DFT results

Q: What does r²SCAN ΔSCF on r²SCAN+rVV10 geometries give for a Si atom (bonded to 3 N and C) of intact adsorbed SiMe(NMe2)3 on adsorbate-free Cu (111) facet (surface coverage 1.14 nm⁻²) (remark: not checked against measurements)?
A: The initial-state part of the Si 2p3/2 shift (relative to Si bonded to 3 N and C in gaseous SiMe(NMe2)3, after adding the adsorbate-free surface's work function) is 2.55 eV.